Within r2SCAN, a (1-10) slab of Sr7Bi2Sn23O32 (P1) is found to have a surface energy of 0.4 J m-2.

The (10-10) surface of Hf3WC4 (P63/mmc) was studied in r2SCAN, where its surface energy equals 2.6 J m-2.

A (213) slab of TiTaAl2 (I4/mmm) was studied in PBEsol, where its surface energy equals 2.2 J m-2.

A (001) slab of Sr2TiGeO6 (P4/mmm) was studied in r2SCAN, where its surface energy equals 1.2 J m-2.

A (20-21) slab of Cr3N4 (P-6m2) was studied in r2SCAN, where its surface energy equals 1.9 J m-2.

Within r2SCAN, a (111) slab of Li3Mg2Zn2NbS8 (P-4) is found to have a surface energy of 0.5 J m-2.

The (10-11) surface of BaHfTe2 (P63/mmc) was studied in r2SCAN+rVV10, where its surface energy equals 0.5 J m-2.

The (001) surface of LaRh2B2 (I4/mmm) (another cut) was studied in PBEsol, where its surface energy equals 1.6 J m-2.

Within r2SCAN+rVV10, a (111) slab of Li3AlSb2 (Cmce) is found to have a surface energy of 0.6 J m-2.

Within r2SCAN, the (111) surface of Sm2FeRh5B2 (P4/mbm) is found to have a surface energy of 1.7 J m-2.

Within r2SCAN, a (010) slab of K2GdBr5 (Pnma) is found to have a surface energy of 0.2 J m-2.

Within r2SCAN, a (110) slab of half-Heusler ZrPtSn is found to have a surface energy of 1.9 J m-2.

A (102) slab of Rh2InGa (P4/mmm) was studied in r2SCAN, where its surface energy equals 1.3 J m-2.

A (112) slab of D022 HfGa3 was studied in r2SCAN, where its surface energy equals 1.4 J m-2.

The (010) surface of LaEuN3 (Cmcm) was studied in r2SCAN, where its surface energy equals 0.8 J m-2.

Within r2SCAN, the (001) surface of HfZrOs2Ir2Al2 (P-4m2) (remark: may be polar) is found to have a surface energy of 2.9 J m-2.

The (100) surface of MoZn4In8Sn3P16 (P-4m2) was studied in r2SCAN (remark: may be polar), where its surface energy equals 0.8 J m-2.

A (10-1) slab of CaV3O8 (C2/m) was studied in r2SCAN (remark: perhaps lowered by a distortion), where its surface energy equals 0.6 J m-2.

The (01-18) surface of calcite-type GaBO3 (R-3c) was studied in r2SCAN, where its surface energy equals 1.1 J m-2.

A (10-10) slab of Ti7WRu6 (R-3) was studied in r2SCAN, where its surface energy equals 2.9 J m-2.

Within r2SCAN+rVV10, a (010) slab of In2SeS (Pmn2_1) is found to have a surface energy of 0.6 J m-2.

Within r2SCAN, a (001) slab of Sn(PO4)(OH)·H2O (P-1) is found to have a surface energy of 0.3 J m-2.

Within r2SCAN, a (221) slab of cubic perovskite LiBaF3 is found to have a surface energy of 0.7 J m-2.

Within r2SCAN, a (01-18) slab of Hf3CO (R3m) is found to have a surface energy of 1.9 J m-2.